HSE12 run on CsCl-type LaSb (space group Pm-3m) finished: computed E_gap = 0.00 eV [experiment: LaSb (NaCl type, Fm-3m): band gap 0 eV (a metal, no gap)]
PET-OMAD-S (machine-learned potential) run on CaCoGe (space group C2/m), under 6 GPa pressure finished: incompressibility = 83 GPa